α-cristobalite SiO2(101) surface with 4.9 single silanol groups per nm², Sr atom (in C10H15Sr; bonded to 5 C, and to 4 O of the surface) of reacted Sr(C5Me5)2 (split into C10H15Sr (on O) and C10H16 (with H from the slab, with no bond to the surface)), adsorption density 0.61 nm⁻²
functional: r2SCAN ΔSCF on r2SCAN+rVV10 geometries
remark: not checked against measurements; other products may be lower
core-level Sr 3d5/2 binding-energy shift (relative to Sr bonded to 10 C in gaseous Sr(C5Me5)2): -0.28 eV
initial-state part of the Sr 3d5/2 shift (relative to Sr bonded to 10 C in gaseous Sr(C5Me5)2): -0.05 eV
final-state (screening) part of the Sr 3d5/2 shift (relative to Sr bonded to 10 C in gaseous Sr(C5Me5)2): -0.23 eV